(001)-oriented α-tin surface (space group Fd-3m), 8.3 Å film, hydrogen-capped by revPBE => calculated smallest direct gap 0.718 eV; vs experiment: bulk Sn (α, Fd-3m): band gap = 0.0 eV (0 K)
zinc selenide, slab model of the (10-10) surface, about 10 Å thick, with Te for the outermost Se by hybrid DFT (HSE06) => calculated smallest direct gap 2.090 eV